First-principles data

Compound  Symmetry  System  experimental value  Method  Result
orthorhombic Ag2BiO3  Pnn2  -  -  r²SCAN+rVV10  volumetric mass density 8.74 g/cm³; energy relative to competing phases -4 meV per atom; atomisation energy per atom 3.58 eV/atom
monoclinic Ag2CdGeSe2Te2  C2  -  -  r²SCAN+rVV10  volumetric mass density 5.86 g/cm³; energy relative to competing phases 32 meV per atom; atomisation energy per atom 3.00 eV/atom
cubic BeSe4Zn3  P-43m  -  -  r²SCAN+rVV10  volumetric mass density 5.15 g/cm³; energy relative to competing phases 16 meV per atom; atomisation energy per atom 3.31 eV/atom
tetragonal MgPd14Sn  P4/mmm  -  -  r²SCAN  volumetric mass density 11.13 g/cm³; energy relative to competing phases 12 meV per atom; atomisation energy per atom 4.15 eV/atom; total DOS at the Fermi energy 1.05 per eV per atom
NaCl-type HRh  -  nonmagnetic calculation  -  r²SCAN  volumetric mass density 10.72 g/cm³; atomisation energy per atom 3.82 eV/atom; total DOS at the Fermi energy 1.228 per eV per atom
Li2SiO3  Cmc21  -  density 2.52 g/cm³ (298 K)  r²SCAN+rVV10  volumetric mass density 2.58 g/cm³; energy relative to competing phases -45 meV per atom; atomisation energy per atom 5.53 eV/atom
monoclinic O8P2RbTa  C2/m  -  -  r²SCAN  volumetric mass density 3.98 g/cm³; energy relative to competing phases -17 meV per atom; atomisation energy per atom 5.86 eV/atom
ThCoSi2  Cmcm  -  -  r²SCAN  volumetric mass density 8.39 g/cm³; energy relative to competing phases -23 meV per atom; atomisation energy per atom 5.77 eV/atom; total DOS at the Fermi energy 0.50 per eV per atom